Crystal, Symmetry, Case, Theory, Result
ZnCd₂HgMg₄Sb₁₆, P1, -, r²SCAN's bands fitted to HSE06's (with spin-orbit coupling), bandgap of the input band structure (HSE06 with SOC) 0.74 eV
CoTiB₄, Pbam, "(111) surface, non-spin-polarized", DFT-r2SCAN, γ_surf 2.40 J/m^2
AlCdHgCsTe₄, P3₁, temperature: 300, "Boltzmann equation in PET-MAD, on a structure that the potential relaxed and DFT didn't", "coherence fraction κC/κL at 300 K (MLIP, BTE) 40.00 %; relative contribution of four-phonon processes to the scattering of heat-carrying modes at 300 K, from the Boltzmann transport equation with a machine-learned potential 15.0 %; κ-weighted median phonon MFP (MLIP, BTE, 300 K) 24.6 nm; 300 K lattice thermal conductivity (LTC) along a from the Peierls–Boltzmann equation using a machine-learned potential 0.32 W/m-K; MLIP-based phonon thermal conductivity in the b direction at 300 K from Boltzmann transport theory 0.32 W/m-K; c-axis phonon thermal conductivity κph at T = 300 K (Boltzmann transport equation, MLFF) 0.33 W/m-K"
Sb₅Se₈, F4̄3m, -, r²SCAN+rVV10, intraband plasma frequency for a-axis polarisation 1.12 eV; b-axis plasma energy ħω_p 1.12 eV; plasma frequency ωp along c 1.12 eV; ħω_p (largest principal component) 1.12 eV
GaTaOs₂, Fm3̄m, -, "r²SCAN+rVV10, with independent particles", optical constant k of the film at 193 nm 2.93; refractive index n of the film at 193 nm 1.85; film thickness required to reach an optical density of 3 at 193 nm 36 nm
yttrium tungstate (Y₂W₃O₁₂), P2₁/c, temperature: 300, DFT-r2SCAN, lattice contribution to the c-axis thermal conductivity at 300 K from Boltzmann transport theory at the r2SCAN level 0.80 W/m-K
InRhMg, I4mm, -, "a learned potential, on a structure that the potential relaxed and DFT didn't", "volume of the MLFF-optimized structure without DFT optimization 16.89 Å³/atom; ΔEf with both energy and relaxation from an ML potential instead of DFT -0.422 eV atom⁻¹; machine-learned force field energy above the hull of competing phases (MLFF-optimised geometry, not optimised by DFT) 43 meV atom⁻¹"
hexagonal antiperovskite BiBa₃N, -, "temperature: 900, bands: hse06, carriers: holes, doping: 19", strained cells' stresses (r²SCAN), longitudinal modulus M passed to AMSET 46 GPa
AlAgSi₂As₄, I4̄, "temperature: 300, grain: 50", DFT-HSE06, HSE06 lattice thermal conductivity κ_lat in the c direction at 300 K from the phonon Boltzmann equation 10.83 W/m-K; fraction of bulk lattice thermal conductivity retained at a grain size of 50 nm at 300 K (HSE06) 31 %
TiIn₂S₅, C2/m, (131) surface, r²SCAN+rVV10, γ_surf 0.44 J/m^2
Ag₂SiAs₂, I4̄2d, -, DFT-r2SCAN, enthalpy of formation -0.01 eV atom⁻¹
Ag₂Cs₃, C2/m, -, DFT-PBEsol, mean atomic volume 71.9 Å³/atom